Calculated properties

When gold cluster (n = 4) on a bare InP(110) substrate (without surface reaction) is calculated with HSE06+D3(BJ)//r2SCAN+rVV10 (remark: the same calculation in r2SCAN+rVV10 missed its lab check; rests on an intact structure that is metastable against reacting with the surface; the flat form isn't level), the energy of the heaped or upright form less the flat-lying form is 0.76 eV.
When Nb adatom on free-standing 1H-MoTe2 monolayer with a Mo monovacancy is calculated with HSE06+rVV10 on r2SCAN+rVV10 geometries (remark: not checked against measurements; a trap on the path costs more to leave; leaving the opening costs more), the barrier to pass through the sheet from where it lands is 0.13 eV.
When the reaction Cu(iPr-amd)* → Cu* + iPr-amd* on Al/Cu-terminated η2-CuAl(001) (axes b < c < a) (iPr-amd: N,N'-diisopropylacetamidinate) is calculated with optB88-vdW//rev-vdW-DF2 (remark: this method puts whole depositions too far uphill), the reaction energy (each species adsorbed separately) is -0.29 eV.
We ran collision-limit rate theory on ωB97M-V//ωB97X-D3(BJ) on the gas-phase protolysis InF3 + HN(CH3)2 → In(N(CH3)2)F2 + HF (remark: this method missed its lab check on rates; no saddle was found, and the real rate may be far lower; the pair may be trapped as a complex) and found that its log10 of an upper bound on the reaction probability per collision (100 °C, high-pressure limit) is -4.7, its log10 of an upper bound on the reaction probability per collision (200 °C, high-pressure limit) is -3.9, its log10 of an upper bound on the reaction probability per collision (300 °C, high-pressure limit) is -3.4 and its log10 of an upper bound on the reaction probability per collision (400 °C, high-pressure limit) is -3.0.
When diffusion of Ni along the fcc Rh Σ5 (210)[001] symmetric tilt GB is calculated with RPBE (remark: the same calculation in r2SCAN missed its lab check), the migration barrier of the pair of substitutional Ni and a vacancy on Rh sites (along [001]) is 1.13 eV, the migration barrier of the pair of substitutional Ni and a vacancy on Rh sites (along [1-20]) is 1.38 eV, the migration barrier of the Ni interstitial or interstitialcy (along [001]) is 1.18 eV and the migration barrier of the Ni interstitial or interstitialcy (along [1-20]) is 1.72 eV.
When Sn substituting for Si at the (211) twin boundary in C11b WSi2 (one solute atom per 0.85 nm²) is calculated with RPBE (remark: not checked against measurements), the segregation energy from a substitutional site in bulk WSi2 (negative if bound) (most stable site) is -1.12 eV.
When silicon nitride (#159) (α-Si3N4-type, shear plane (11-20), shear direction [0001], stress-free in all other components) is calculated with r2SCAN (remark: the indices depend on the axes' setting, which may be turned 180° about c from the usual one), the true shear stress (at 1.4% shear strain) is 1.91 GPa, the true shear stress (at 3.5% shear strain) is 4.79 GPa, the true shear stress (at 7% shear strain) is 9.57 GPa, the true shear stress (at 10.5% shear strain) is 14.3 GPa, the true shear stress (at 14% shear strain) is 18.8 GPa and the true shear stress (at 17.5% shear strain) is 23.0 GPa.
When one HCl molecule in non-crystalline GeSe2 is calculated with r2SCAN+rVV10 (remark: not checked against measurements; a learned potential made the glass; in some cells the gas only turns or shifts at the saddle, or the barrier is only a lower bound for its path, or a lower path may be missing, or the top is approximate, as no saddle converged, or one of the path's saddles is unconfirmed, so the barrier may be too low), the barrier to permeation (highest point of the easiest path through the glass, relative to the free gas, median over 5 cells) is 0.51 eV and the barrier to permeation with zero-point energy (highest point of the easiest path through the glass, relative to the free gas, median over 5 cells) is 0.54 eV.